formula, space group, functional, result, measured
K3BP2, C2/c, r2SCAN+rVV10, density 1.86 g/cm³; cohesive energy 3.24 eV/atom, "K3BP2 (monoclinic): density = 1.802 g/cm³ (single crystal, X-ray density)"
ScAlCO, P-3m1, DFT (r2SCAN), density 3.56 g/cm³; energy above competing phases 38 meV/atom, -